Calculated properties

| compound | space group | case | theory | remark | result |
|---|---|---|---|---|---|
| amorphous indium gallium zinc oxide with an atomic ratio of In:Ga:Zn = 2:1:3 | - | In atom (neighbours O at 2.09, 2.21, 2.21, 2.23 and 2.37 Å; H at 1.88 Å; nearest metal Zn at 2.95 Å; 1.88 Å from the defect) at an O vacancy holding one H (charge -1; as H on metal; the missing O was bonded to 2 In, 1 Ga and 1 Zn; nearest metals In at 2.0 Å, In at 2.2 Å, Zn at 2.5 Å, Ga at 3.0 Å and Zn at 3.1 Å) | r2SCAN | such values missed their lab check, which had only other elements; a learned potential made the glass; metals trap two of the electrons, and in HSE06 such forms are almost never as stable as charge +1 | ¹¹⁵In NQCC (C_Q) -260 MHz; electric field gradient asymmetry parameter 0.67 |
| beta-Si3N4 | - | C at the N position neighboring C at the N position, most stable configuration of each charge state | DD-r2SCAN | the pair may not be bound; not checked against measurements | lowest eigenvalue of the elastic dipole tensor in charge state -2, with the Fermi level at the VBM (positive for lattice expansion) 1.7 eV; intermediate principal value of the force dipole tensor (elastic dipole, positive for dilation of the crystal) in the -2 charge state, EF at the valence band top 18.1 eV; largest elastic dipole eigenvalue at charge -2, Fermi energy at the valence-band maximum (positive if the lattice expands) 19.1 eV |
| inward-diffusion transition state of N at the stepped Ru(10-15) surface | - | 1.0 × 10¹⁴ N atoms/cm², between the preferred adsorption site and the preferred site up to 2.15 Å below the surface | rev-vdW-DF2 | - | lower frequency of the two N modes orthogonal to the reaction coordinate in a rigid host 524 cm^-1; wavenumber ν̃ of the higher of two localised N modes across the path in a static lattice 767 cm^-1 |
| hydroxylated (-111) face of monoclinic-phase ZrO2 bearing 4.5 bridging OH groups per square nanometer | - | C atom (bonded to 2 H, C and Zn) of intact adsorbed ZnEt2, coverage = 0.75/nm2 | HSE06 ΔSCF on r2SCAN+rVV10 geometries | not checked against measurements; a bond of the surface opens | ΔEB(C 1s) vs. C bonded to 2 H, C and Zn in the free ZnEt2 molecule -1.50 eV |
| single Ta adatom on monolayer MoTe2 | - | - | r2SCAN+rVV10 | this method missed its lab check on barriers; the adatom is metastable, as it's lower once it enters or rearranges the surface; it may sink or react before it hops; the program warned about an electronic state | lowest-barrier direction's hop activation energy 0.649 eV |
| amorphous gallium-zinc oxide (1:2 Ga:Zn) | - | Zn atom (bonded to 4 O; 3.81 Å from the defect) at an O vacancy (charge 0; the missing O was bonded to 1 Ga and 3 Zn; nearest metals Zn at 1.4 Å, Ga at 1.7 Å, Zn at 1.9 Å, Zn at 2.4 Å and Zn at 3.4 Å) | LAK on r2SCAN geometries | such values missed their lab check; a learned potential made the glass | zinc-67 quadrupolar coupling C_Q -11.6 MHz |
| aminated m-HfO2(001) (3.8 μ-NH2 nm⁻², 3.8 μ-OH nm⁻²) | - | surface Hf atom (bonded to 5 O and N, and to Cl of the adsorbate; 1.2 Å below the adsorbate-free surface's top heavy atom) beside reacted HCl (split into Cl (on Hf) and H (on O)), coverage = 0.95/nm2 | r2SCAN+rVV10 | the surface is metastable, as it has a lower form; other products may be lower | min. Hf-O bond distance 2.06 Å; maximum Hf–O bond length 2.24 Å; Hf–N bond length 2.22 Å; interatomic distance of the Hf-Cl bond (substrate to adsorbate) 2.61 Å |
| hydroxylated (001) surface of anatase TiO2 with 4.7 terminal OH groups per nm² | - | Si atom (bonded to 4 Cl, and to O of the surface) of intact adsorbed SiCl4, coverage = 0.78/nm2 | r2SCAN on r2SCAN+rVV10 geometries | the real surface's full reconstruction is left out | Bader charge on Si in the ground state 2.95 e; Si Bader charge (core-hole state, incl. hole charge) 2.45 e; adsorbate's uptake of Bader electrons in response to core ionisation (overstates the charge transfer) 0.32 |
| a free-standing (100) film of 8 cation layers cut from tetragonal (P42/nmc) Hf0.5Zr0.5O2 | - | indexed on a 3.6 × 3.6 × 5.2 Å cell, Hf and Zr in alternate planes, with 2 H2O taken up on each face per 37 Å² cell | r2SCAN+rVV10 | not checked against measurements; the bare film is only metastable; sensitive to the arrangement of H | shift in bulk-based ionization potential from the bare-slab value (averaged over both surfaces) -1.63 eV |
| gaseous SeF2 | - | name: selenium difluoride | binary-encounter-Bethe (BEB) theory on G0W0 levels//ωB97X-D3(BJ) | not checked against measurements | Maxwellian electron-impact ionization rate coefficient at Te = 2 eV 1.2e-16 m³/s; Maxwellian electron-impact ionization rate coefficient at Te = 3 eV 9.5e-16 m³/s; Maxwellian electron-impact ionization rate coefficient at Te = 5 eV 6.2e-15 m³/s; Maxwellian electron-impact ionization rate coefficient at Te = 10 eV 3.5e-14 m³/s |
| amorphous indium gallium zinc oxide with an atomic ratio of In:Ga:Zn = 1:1:4 | - | O atom (bonded to 4 Zn; 3.51 Å from the defect) at an O vacancy holding one H (charge -1; as H on metal; the missing O was bonded to 1 In and 2 Zn; nearest metals Zn at 1.6 Å, Zn at 1.8 Å, In at 1.8 Å, In at 2.8 Å and Zn at 2.8 Å) | r2SCAN | such values missed their lab check; a learned potential made the glass; metals trap two of the electrons, and in HSE06 such forms are almost never as stable as charge +1 | ¹⁷O quadrupolar coupling constant C_Q 0.93 MHz; electric field gradient asymmetry parameter 0.64 |
| SiH2I2* → SiH2I* + I* over Si-terminated Mo3Si(110) in the presence of 3.7 N(CH3)2 per nm² | - | in-plane cell area 1.35 nm² | rev-vdW-DF2 | this method missed its lab check on clean surfaces' barriers; the layer rearranges into a higher form than its reference, and a lower one may exist; the search may have missed a lower arrangement of the layer; any barrier to entering the layer is left out | transition-state energy relative to the gas-phase reactant -1.20 eV |
| bixbyite In2O3 | Ia-3 | vacancy of In next to a vacancy of O, on the In site with 6 O neighbours at a mean 2.19 Å, net spin 2 μB at charge +3 and 1 μB at charge +2 | DD-r2SCAN | the same atoms are lower as another defect; the host itself traps this carrier about as well | (3+/2+) triple donor level above the valence band 0.90 eV; (3+/2+) triple donor level below the conduction band 2.62 eV |
| wurtzite GaN | P6_3mc, #186 | Re at the Ga position, charge +1, spin 1/2, about Cs symmetry, nucleus: Re with 4 N at 1.93 to 2.04 Å, part of the defect and with the most spin | r2SCAN on HSE06 geometries | transition-metal guests' couplings missed their lab check; the orbital term is left out, and may be large | anisotropic ¹⁸⁷Re hyperfine constant b (A∥ = a + 2b) -177 MHz |
| CHCHCHC on the (111) surface of iridium precovered with 3.9 nitrogen atoms per nm² | - | in-plane cell area 1.03 nm² | optB88-vdW//rev-vdW-DF2 | the same calculation in rev-vdW-DF2 missed its lab check on clean surfaces | formation energy ΔEf with respect to gaseous CH4 and H2 4.57 eV; ΔE_ads relative to the clean surface (positive = weaker adsorption) 0.84 eV |
| wurtzite AlN | P6_3mc, #186 | Zr at the Al position, charge 0, spin 1/2, about Cs symmetry, nucleus: Zr with 5 N at 2.06 to 2.74 Å, part of the defect and with the most spin | HSE06 | - | integrated spin magnetization in the atom's Voronoi volume 0.609 electrons; net s-electron spin within the atom's projector augmented-wave sphere 0.043 electrons; p contribution to the site's PAW-sphere spin magnetisation -0.002 electrons; integrated d spin density inside the atomic PAW sphere 0.423 electrons; f-orbital spin population in the atom's PAW sphere 0.001 electrons |
| an O vacancy near the interface of Al-doped HfO2/SiO2 on Si(001) | - | 0.8 Å into the amorphous SiO2 from interface 2, the first interface of SiO2 with HfO2, total charge 0, reaction: Si-Si + HF → Si-F + H-Si | RPBE | one path at one site in one model; may include a change elsewhere in the stack; not checked against measurements | ΔEIS vs. neutral site + HF(g) 0.36 eV; ΔETS vs. neutral site + HF(g) 1.22 eV; final-state energy relative to the isolated neutral site and gas-phase HF -0.67 eV |
| product complex of the gas-phase ligand exchange Ir(acac)(cod) + TiCl4 → Ir(cod)Cl + Ti(acac)Cl3 | - | singlet; acac: acetylacetonate, cod: 1,5-cyclooctadiene | ωB97X-D3(BJ) | - | length of the Ir–O bond that is cleaved in the reaction 3.14 Å; Mayer bond order of the Ir–O bond broken in the reaction 0.00; length of the Ti–Cl bond that is cleaved in the reaction 2.52 Å; Mayer bond order of the Ti–Cl bond broken in the reaction 0.60; Ir–Cl separation for the bond created by the reaction 2.39 Å; Ir-Cl MBO (bond formed on reaction) 0.47 |
| TiSi2 | Fddd, #70 | Cd impurity, rich limits from the elemental reference phases or the onset of spontaneous vacancy formation, neglecting secondary compound phases | optB86b-vdW on r2SCAN geometries | the same calculation in r2SCAN missed its lab check | activation energy for Si-vacancy-mediated diffusion at equilibrium under Ti-rich conditions, referenced to the most stable site 2.11 eV; equilibrium activation energy for diffusion by the Si vacancy mechanism, relative to its most stable site (Si-rich limit) 2.94 eV |
| gaseous Hf(CF3)(NMe2)3 | - | name: tris(dimethylamido)(trifluoromethyl)hafnium | binary-encounter-Bethe (BEB) theory on Hartree-Fock orbitals with an ωB97M-V threshold | not checked against measurements | Maxwellian electron-impact ionization rate coefficient at Te = 2 eV 8.5e-16 m³/s; Maxwellian electron-impact ionization rate coefficient at Te = 3 eV 5.8e-15 m³/s; Maxwellian electron-impact ionization rate coefficient at Te = 5 eV 3.5e-14 m³/s; Maxwellian electron-impact ionization rate coefficient at Te = 10 eV 1.9e-13 m³/s |
| amorphous indium gallium zinc oxide with an atomic ratio of In:Ga:Zn = 2:3:1 | - | In atom (bonded to 5 O; 2.75 Å from the defect) at interstitial H (charge -1; as a hydroxyl; nearest metals Ga at 2.3 Å, Ga at 2.4 Å, In at 2.7 Å, In at 2.8 Å and In at 3.0 Å) | LAK on r2SCAN geometries | such values missed their lab check, which had only other elements; a learned potential made the glass; metals trap two of the electrons, and in HSE06 such forms are almost never as stable as charge +1; includes a lasting rearrangement of the glass | ¹¹⁵In NQCC (C_Q) -352 MHz |
| amorphous InGaZnO4 | - | Ga atom (bonded to 4 O; 2.80 Å from the defect) at an O vacancy holding one H (charge -1; as H on metal; the missing O was bonded to 1 In, 2 Ga and 1 Zn; nearest metals Ga at 1.5 Å, Zn at 1.7 Å, In at 2.4 Å, Ga at 2.5 Å and Ga at 2.9 Å) | HSE06 on r2SCAN geometries | such values missed their lab check; a learned potential made the glass; it may ionize in a larger cell; metals trap two of the electrons, and in HSE06 such forms are almost never as stable as charge +1 | C_Q(⁷¹Ga) -13.8 MHz |
| bare TiN(100) | - | surface Ti atom (bonded to 5 N, and to Si of the adsorbate; 0.1 Å below the adsorbate-free surface's top heavy atom) beside reacted SiBr4 (split into Br3Si (on Ti) and Br (on Ti)), coverage 0.86 per nm² | PBEsol ΔSCF on r2SCAN+rVV10 geometries | its lab check passed, but had no case like this; other products may be lower | Ti 2p3/2 CLS relative to the substrate component 0.00 eV |
| HfF4 (-111) surface | - | reaction Hf* + F* + Hhfac(g) → Hf(hfac)* + HF(g) at a top Hf atom (originally bonded to 6 F), surface area of 1.78 nm² per cell | r2SCAN+rVV10 | not checked against measurements | reaction energy for uptake of the ligand -0.62 eV |